First-principles data

Crystal, Space group, System, Functional, Remark, Energy of substitution [eV]
TiMoS3Se, P3m1, "Nb substituting for Ti, 1 in 4", PBE+D3(BJ), -, 0.6
Mo3WSe2Te6, "P3m1, No. 156", "substitutional arsenic on the tellurium site (site 4 of 6), 1 in 18", PET-MAD-S 1.6 (machine-learned potential), doubtful: it includes the strain energy of another functional's geometry, 0.2
GeSiO4, I-4, "Al substituting for Si, 1 in 5", PET-OMat-S (machine-learned potential), -, 2.0
Al2NiCo, "P4/mmm, No. 123", "substitutional gallium on the cobalt site, 1 in 8", MACE-MPA-0 (machine-learned potential), -, 1.9
YB4, "P4/mbm, No. 127", "substitutional carbon on the boron site (site 2 of 3), 1 in 32", SevenNet-0 (machine-learned potential), -, 1.3
orthorhombic RuB2, -, "substitutional cobalt on the ruthenium site, 1 in 8", LDA, doubtful: it includes the strain energy of another functional's geometry, 0.6
Nb2CAs MAX phase, -, "substitutional bismuth on the arsenic site, 1 in 8", PBEsol, -, 2.3
HfCuRbN2, "P-4m2, No. 115", "substitutional zinc on the copper site, 1 in 6", PBE, -, 0.2
Al2Ga3P3As2, "Cm, No. 8", "substitutional nickel on the aluminum site (next to 1 As and 3 P), 1 in 6", PBEsol, -, 2.0
Mo2SSe3, "P3m1, No. 156", "substitutional iodine on the selenium site (site 3 of 3), 1 in 12", PET-OMat-S+D3(BJ) (machine-learned potential), -, 1.0
Ga3SbS4, "I4/mmm, No. 139", "substitutional tin on the antimony site, 1 in 4", PBE, -, -0.5
InAl3O6, R3, "Cd substituting for In, 1 in 4", LDA, doubtful: it includes the strain energy of another functional's geometry, 3.0
Hf3ZrC2N2, I4/mmm, "O substituting for N, 1 in 8", MACE-MPA-0 (machine-learned potential), -, -1.6
C15 Zn2Hf, "Fd-3m, No. 227", "substitutional zirconium on the hafnium site, 1 in 8", PBEsol, -, -0.2
Al2Ru4NbTi, "R-3m, No. 166", "substitutional tin on the aluminum site, 1 in 8", MACE-MPA-0 (machine-learned potential), -, 0.9
CaFCl, P63/mmc, "Sc substituting for Ca, 1 in 8", PET-OMat-S (machine-learned potential), -, 1.8
InMo6As, "Pm-3, No. 200", "substitutional mercury on the indium site, 1 in 4", r2SCAN+SOC, -, 0.6
Al2PAs, "R3m, No. 160", "substitutional zinc on the aluminum site (next to 4 As), 1 in 16", PET-OMat-S (machine-learned potential), -, 1.0
GaSc3O6, R-3, "Pb substituting for Sc (site 1 of 2), 1 in 12", PET-OMat-S (machine-learned potential), -, 7.6
Ag, -, "substitutional tin, 1 in 27", r2SCAN+rVV10, doubtful: it includes the strain energy of another functional's geometry, -0.2
Ge2SbAlTe5, P3m1, "Sn substituting for Al, 1 in 4", rVV10, -, 0.3
PtRu, "R-3m, No. 166", "substitutional palladium on the ruthenium site, under +1% of biaxial strain in the (0001) plane ({111} on the underlying cubic axes), 1 in 16", PET-OMat-S (machine-learned potential), -, -0.1
Al2Ti4CN, "P-3m1, No. 164", "substitutional iron on the aluminum site, 1 in 8", LDA, doubtful: it includes the strain energy of another functional's geometry, 2.3
MoWS4, "Pmma, No. 51", "substitutional niobium on the molybdenum site, 1 in 4", PET-OMat-S+D3(BJ) (machine-learned potential), -, -0.5
SnGe4, "Cm, No. 8", "substitutional arsenic on the tin site (site 2 of 2), 1 in 6", PBE, doubtful: it includes the strain energy of another functional's geometry, 0.2
Ta4NbC5, C2/m, "W substituting for Ta (site 2 of 2), 1 in 12", PBEsol, -, 1.7
Sn2S3Se, P3m1, "Sb substituting for Se, 1 in 4", PBE+D3(BJ), -, 1.5
HfSiSe, "P4/nmm, No. 129", "substitutional bromine on the selenium site, under -1% of biaxial strain in the (001) plane, 1 in 16", r2SCAN, doubtful: it relaxed to a cell whose proportions differ from the given one's by over 8%, 0.5
Ga3AsSb2, "Imm2, No. 44", "substitutional silicon on the gallium site (next to 2 As and 2 Sb), 1 in 15", SevenNet-l3i5 (machine-learned potential), -, 0.9
MoNbS4, "P-6m2, No. 187", "substitutional vanadium on the niobium site, 1 in 4", PBEsol, doubtful: it includes the strain energy of another functional's geometry, 0.5
Sr2H2ClBr, "P4mm, No. 99", "substitutional sulfur on the chlorine site, 1 in 4", PBEsol, -, 2.8
YScInN3, Imm2, "Ga substituting for In, 1 in 5", PBE, -, -0.2